Calculated properties

Ga8Se5Te2S, two-dimensional structure
functional: MACE-MPA-0 (machine-learned potential)
enthalpy of mixing from the two-dimensional end members Ga8Se5S3 and Ga8Se5Te3 of the same structure type: 0.428 meV/atom